Computed values

With GGA-PBEsol, we obtain for the (010) surface of Sr2Sc2O5 (C2/m) (4.1 Å film) an ionization potential of 4.28 eV.
Calculations on a Rh₃NiAl₆(112̄0) slab (P3m1, trigonal) (film 6.2 angstroms in thickness) with r²SCAN yield a surface energy σ of 1.71 J/m^2.
Calculations on a neutral Rh-on-Zr antisite in ZrMnRh2 (Fm-3m) (32-atom cell, from the pure elements) with MACE-MPA-0 (machine-learned potential) yield an E_f of 2.55 eV.
With r²SCAN, we obtain for neutral interstitial H in Y₈CTe₃S₃ (R3̄m, rhombohedral) (30 atoms per supercell, pure elements as reference) an E_f of -0.70 eV.
Calculations on MgCuAs (P3m1, trigonal) with HSE yield a density of states N(E) averaged over approximately E_F ± 0.2 eV of 0.076 states/eV per atom.
Calculations on P substituting for O in BaSr2GaO4F (I4/mcm) (1 in 16) with vdW-DF yield a theoretical largest eigenvalue gap in the neighborhood of the Fermi level of 2.163 eV and a theoretical HOMO-LUMO gap of 0.896 eV.
Calculations on ordered Cs₁.₅K₀.₅TeCl₄I₂ (P4̄m2, tetragonal) with HSE yield a theoretical E_gap of 2.27 eV.
Calculations on Hf₃Ti₄C₂N₅ (R3m, rhombohedral) with r²SCAN yield an E_f of -1.68 eV atom⁻¹.
Calculations on MgCdZnSe₃ (Imm2, orthorhombic) with PBEsol+D3 yield a conduction-band effective mass of 0.11 m₀.
With r²SCAN+SOC, we obtain for a neutral native Sr interstitial in SrPt₂Zn₄ (P4₂/mnm, tetragonal) (cell size N_atoms = 28) a density of states N(E) averaged over approximately E_F ± 0.4 eV of 0.277 states/eV per atom.
Calculations on O substituting for N in NH4At (P-43m) (1 in 8) with GGA-PBEsol yield a substitution energy of 3.15 eV.
With HISS, we obtain for a RbAgC₂(110) slab (P4/mmm, tetragonal) (film 18.9 angstroms in thickness) a theoretical direct gap E_g,dir of 3.920 eV.
With EV93, we obtain for NaSr₄B₃N₆ (Im3̄m, cubic) a theoretical largest eigenvalue gap in the neighborhood of the Fermi level of 2.793 eV and a theoretical HOMO-LUMO gap of 2.793 eV.
Calculations on a La₃Co₂Ni₄(010) slab (C2/m, monoclinic) (film 4.0 angstroms in thickness) with HSE yield a theoretical E_gap of 0.00 eV.
Calculations on MgAu₆Zn₅ (C2/m, monoclinic) with r²SCAN+D3(BJ) yield a density of states N(E) averaged over approximately E_F ± 0.4 eV of 0.222 states/eV per atom.
With GGA-PBEsol, we obtain for a TbTiSi(100) slab (P4/nmm, tetragonal) (film 4.0 angstroms in thickness) a mean nearest-neighbour distance of 2.645 Å, a slab thickness between the outermost nuclei of 2.248 Å and a shortest interatomic distance of 2.564 Å.
With r²SCAN, we obtain for a neutral Mo vacancy in Nb3MoN4 (P-6m2) (32-atom cell, from the pure elements) an E_f of -0.39 eV.
Calculations on CaPbSn₂TeS₃ (C2/m, monoclinic) with r²SCAN yield an E_f of -0.81 eV atom⁻¹.
Calculations on BeZnI4 (C2) with HSE06+D3 yield a lattice constant a of 6.279 Å, a lattice constant b of 6.426 Å and a cell length c of 11.57 Å.
Calculations on a Se substitutional on P (next to 4 In) in ordered In₀.₅Ga₀.₅P₀.₅As₀.₅ (P4̄m2, tetragonal) (on 1 of 8 sublattice sites) with r²SCAN yield a substitution energy of 0.34 eV.
With PBEsol+DMFT, we obtain for a neutral Ni vacancy in NiSn2 (Fm-3m) (24-atom cell) a largest screened d-shell local moment in the paramagnetic phase of 0.038 Bohr magnetons and a max. d-shell μ_inst of 0.953 Bohr magnetons.
Calculations on Zr4C3O (Cmmm) with r²SCAN yield a mean atomic volume of 12.8 Å^3/atom.
Calculations on a neutral vacancy on the Ta sublattice in MgTa₂Pd₉ (P4/mmm, tetragonal) (24 atoms per supercell, pure elements as reference) with r²SCAN+D3(BJ) yield an E_f of 2.99 eV.
With r²SCAN, we obtain for the (11-20) surface of CdInAsS (R3m) (8.5 Å film) an electron affinity χ of 4.00 eV.
Calculations on the (110) surface of NiPS (P21/c) (7.7 Å film) with GGA-PBEsol yield an E_vac − E_F of 5.13 eV.
With revPBE0, we obtain for a Bi substitutional on Ti in K₂TiS₃ (C2/c, monoclinic) (on 1 of 4 sublattice sites) (remark: doubtful: a missing or small moment may come from starting with too little spin, or none) a theoretical largest eigenvalue gap in the neighborhood of the Fermi level of 1.734 eV, a theoretical HOMO-LUMO gap of 0.000 eV, a total magnetization of the cell of 0.000 Bohr magnetons and a maximum atom-resolved spin moment of 0.000 Bohr magnetons.
With r²SCAN, we obtain for In substituting for Zn in Hg2Zn2SeTe3 (P-4m2) (1 in 8) a substitution energy of 0.77 eV.
Calculations on the (110) surface of Mg2ScZn (P4mm) (13.3 Å film) with HSE (remark: doubtful: it includes the strain energy of another functional's geometry) yield a surface energy σ of 0.94 J/m^2.
Calculations on La6IrNi (P-1) with r²SCAN yield a theoretical E_gap of 0.00 eV.
With BLYP, we obtain for a neutral vacancy on the Si sublattice (next to 5 Si, 2 Ta and 3 W) in TaWSi₄ (C2/m, monoclinic) (36 atoms per supercell, pure elements as reference) (remark: doubtful: it includes the strain energy of another functional's geometry) an E_f of 1.34 eV.
With HSE, we obtain for ZnVO₃ (P1̄, triclinic) a lattice constant a of 5.360 Å, a lattice constant b of 5.505 Å, a cell length c of 5.806 Å, a density ρ of 3.934 g/cm^3, a mean nearest-neighbour distance of 1.807 Å and a shortest interatomic distance of 1.688 Å.
With N12, we obtain for the (100) surface of La2Zn2In (P4/mbm) (7.2 Å film) a density of states N(E) averaged over approximately E_F ± 0.2 eV of 1.182 states/eV per atom.